PBEsol on rescaled r2SCAN geometries gives F at a vacancy trap on the Ta sublattice of tantalum carbide (Fm-3m, No. 225) (remark: not checked against measurements) a log10 of the vacancies per host atom needed to trap half of the F (100 °C) of -48.3, a log10 of the vacancies per host atom needed to trap half of the F (400 °C) of -27.1 and a log10 of the vacancies per host atom needed to trap half of the F (800 °C) of -17.2. B2GP-PLYP-D3(BJ)//ωB97X-D3(BJ) predicts that the reaction CO2(g) + e⁻ → CO(g) + O⁻(g) (remark: not checked against measurements) has a thermochemical threshold energy at 0 K of 4.11 eV.